Simulation summary

LDA run on Ti2TaSn (P4/mmm, #123), (110) surface plane, slab thickness = 9.6 Å finished: density of states within about 0.2 eV of the Fermi level = 1.137 states/eV per atom
HSE06 run on Zr4O (R-3, #148), Cl_{O} (site 1 of 2), site fraction 1/6 finished: density of states within about 0.4 eV of the Fermi level = 0.455 states/eV per atom
PBEsol run on Nb3Co3GeSi2 (P-6, #174), Ga_{Si} (next to 3 Co and 6 Nb), x_Ga = 16.7% (remark: doubtful: the average over energy may be far from the value at the Fermi level itself, and can even change the other way) finished: density of states within about 0.4 eV of the Fermi level = 0.837 states/eV per atom, spin polarisation near the Fermi level = -3.42 %
r2SCAN run on Hf2Zr5C7 (R-3m), neutral C vacancy (site 2 of 4), 42-atom cell finished: mean outward shift of the defect site's first shell of neighbours = 0.111 Å, largest shift of a host atom = 0.112 Å
PBEsol run on Zr2TiNi (P4mm), (110) surface, 6.5 Å film finished: surface energy = 1.83 J/m²
r2SCAN+SOC run on MgPd6Ga8 (R-3, #148), (10-11) surface plane, slab thickness = 11.8 Å finished: density of states within about 0.2 eV of the Fermi level = 0.285 states/eV per atom
PBEsol run on NaIBr2 (P6_3/mmc, #194) finished: formation energy = -0.98 eV per atom
HSE06 run on Ca2MnI6, Br_{I} in a sheet, site fraction 1/24 finished: ionization energy = 7.09 eV
r2SCAN-L run on Sn5Ge2Si5 (P3m1, #156), neutral Ge_{Sn} (site 4 of 5), simulation box of 36 atoms finished: density of states within about 0.4 eV of the Fermi level = 0.075 states/eV per atom
HISS run on Ti3Sn (Pm-3m, #221), Al_{Sn}, site fraction 1/8 finished: density of states within about 0.4 eV of the Fermi level = 0.793 states/eV per atom
optB86b-vdW run on Nb3In (P4/mmm, #123), (110) surface plane, slab thickness = 9.6 Å (remark: doubtful) finished: density of states within about 0.2 eV of the Fermi level = 0.996 states/eV per atom
r2SCAN+D4 run on ordered CuIn0.75Ga0.25O2 (P2/m, #10), Cl_{O} (site 3 of 4), site fraction 1/16 (remark: doubtful: it includes the strain energy of another functional's geometry) finished: substitution energy = 3.26 eV